{"formula": "otherwise hydrogen-covered, 2×1-reconstructed (001) surface of silicon", "case": "reaction F* + H* → HF(g) (recombinative desorption) at the two atoms of one dimer (Si-F and Si-H), 2.36 nm² cell", "xc": "r²SCAN+rVV10", "net change over the step in the simulation cell's out-of-plane dipole (positive outwards, initial surface to final surface, any gas-phase product removed) [e Å]": 0.06}